| crystal | case | theory | remark | stable charge state at the VBM of amorphous Y₂O₃ [e] | stable defect charge for the Fermi level at the bottom of the conduction band of amorphous Y₂O₃ [e] |
|---|---|---|---|---|---|
| near-interface oxygen vacancy in a-Y₂O₃/a-SiO₂ | 0.2 Å deep in the a-SiO₂ layer measured from interface 1, bonded to 2 Si and 1 Y | r2SCAN | one site in one model; shallow levels aren't counted | 2 | 0.00 |